Computed values

[DFT (r2SCAN)] tetragonal intermetallic V3Mo2Rh (#123): permittivity at 633 nm (ε1) = -9.8, permittivity at 633 nm (ε2) = 32
[DFT (r2SCAN)] hexagonal intermetallic Ba4SrIn5Sn (#187): unscreened plasma energy of free electrons = 1.93 eV, least unscreened plasma energy over polarisations = 1.59 eV, lowest plasmon = 9.71 eV, plasmonic quality −ε1/ε2 at 633 nm = 0.08, sunlight absorbed by an opaque piece = 46 %, daylight through a 10 nm film = 26 %
[r2SCAN+rVV10] monoclinic C5H8NO4Tl (#4): energy of formation = -0.6 eV per atom
[DFT (r2SCAN)] hexagonal nickel beryllium silicide (Ni2Be4Si) (#186): permittivity at 633 nm (ε1) = 6.1, permittivity at 633 nm (ε2) = 29
[DFT (r2SCAN)] YAuOTe (P4/nmm): field gradient Vzz (Y) = 8.91 ×10²¹ V/m², field gradient's asymmetry (Y) = 0.00, field gradient Vzz (O) = 0.42 ×10²¹ V/m², field gradient's asymmetry (O) = 0.00, quadrupole coupling size (O) = 0.258 MHz, highest NQR line (O) = 0.077 MHz
[hybrid DFT (HSE06)] monoclinic intermetallic FrAu3 (#12): computed band gap = 0.0 eV
[r2SCAN + SOC] K2LiAl3F12 (R-3m): r2SCAN gap with the coupling = 7.63 eV
[DFT (r2SCAN)] Y12Ni5Sn (Immm): absorption of a small sphere in water (400 to 700 nm) = 17 μm²/μm³, absorption of a small sphere in water (700 to 1350 nm) = 5.5 μm²/μm³